Calculated properties

1. Ca3(BO3)P (P63/mmc), holes: r2SCAN with spin–orbit coupling maximum PF/τ at 300 K 40 ×10¹⁰ W/(m K² s), maximum PF/τ at 600 K 58 ×10¹⁰ W/(m K² s), maximum PF/τ at 900 K 67 ×10¹⁰ W/(m K² s)